First-principles data

Crystal; Symmetry; System; Functional; Result
HfTeS; P2/m; temperature: 600, bands: hse06, doping: 20; Boltzmann transport at a constant relaxation time (r2SCAN's bands fitted to HSE06's, with spin-orbit coupling); "Seebeck coefficient with 10²⁰ holes per cm³ at 600 K from the bands alone 106 μV/K; conductivity mass with 10²⁰ holes per cm³ at 600 K 0.32 mₑ; complexity factor with 10²⁰ holes per cm³ at 600 K 1.7; peak power factor with holes at 600 K for 10 fs 10.7 μW/(cm K²); peak power factor with holes at 600 K for 10 fs along the best axis 37.0 μW/(cm K²); ratio of the best axis's peak power factor with holes at 600 K to the worst axis's at that doping 417.7"
HgSnS; P21/m; -; Boltzmann transport at a constant relaxation time (r2SCAN's bands fitted to HSE06's, with spin-orbit coupling); "Seebeck coefficient with 10²⁰ holes per cm³ at 600 K from the bands alone 87 μV/K; ratio of the best axis's peak power factor with electrons at 600 K to the worst axis's at that doping 3.6; complexity factor with 10²⁰ electrons per cm³ at 600 K 3.4; complexity factor with 10²⁰ holes per cm³ at 600 K 7.4"